Computed values

RbEuCl3 [Pnma] / HSE / calculated least direct gap 3.28 eV
SrNi5 [P6/mmm], u: 8.5, double counting: fixed, kelvin: 600 / PBEsol+DMFT at 600 K with U = 8.5 eV and a fixed double counting, paramagnetic / paramagnet's gap by DMFT 0.0 eV / mass enhancement by DMFT 2.3 / electronic heat capacity coefficient γ by DMFT, per formula unit 60.2 mJ/(mol K²) / paramagnet's largest lasting local moment along one axis by DMFT 0.4 μB / largest instantaneous local moment along one axis by DMFT 1.01 μB
TlV2NSe2 [P4/mmm] / r²SCAN / energy of formation -0.91 eV per atom
PtTeBr [P42/mmc] / r2SCAN+rVV10 / volume 26.9 Å³ per atom
NaBeP [P4/nmm] / HSE / net moment 0.00 μB per atom
Ag2HgO2 [I41/a] / HSE / calculated band gap 1.49 eV
TiTaC2 [R-3m] / r²SCAN / highest vibration at Γ, without the longitudinal shift 732 cm⁻¹
Ra3BaCo4O12 [Pmm2], species: O2, start: crystal / r²SCAN / energy to give off O2 4.21 eV per molecule / mass that the first step gives off as O2 1.3 %
AlCrCl6 [R3] / r2SCAN+U / energy of formation -1.59 eV per atom
Sr2FeMoO6 (strontium iron molybdenum oxide) [Fm-3m] / GGA-PBE / density 5.57 g/cm³ / energy above competing phases 60 meV/atom / cohesive energy 5.61 eV/atom / states at Fermi level 0.17 per eV per atom [measured: Sr2FeMoO6 (double perovskite, P4/mmm): density = 5714 kg/m³]
Y2Fe11Si6 [R-3m] / r²SCAN / density 6.34 g/cm³ / cohesive energy 4.94 eV/atom / states at Fermi level 0.572 per eV per atom
Cs4Sb2S5 [C2] / a learned potential, at 300 K with vibrations, on a structure that the potential relaxed and DFT didn't / volume at 300 K with vibrations by a learned potential 38.56 Å³ per atom
(H3O)2ThBr6 [P321] / r2SCAN+rVV10 / net moment 0.00 μB per atom
Sr12(O2)13 [P-1] / r²SCAN / net moment 0.00 μB per atom
LiClO4 (lithium perchlorate) [P-1] / r²SCAN / energy of formation -0.64 eV per atom [measured: LiClO4 (Pnma): formation enthalpy = -381 kJ/mol (298.15 K)]
NaLuO2 [Fd-3m] / G0W0 with spin-orbit coupling / calculated band gap 6.23 eV